1. Sr3B3N4SCl in Cmc2_1, #36: r2SCAN+rVV10, with faces that a learned potential relaxed and DFT didn't energy of formation of a 5 nm nanocrystal based on surface slabs optimised with an ML potential instead of DFT -1.512 eV per atom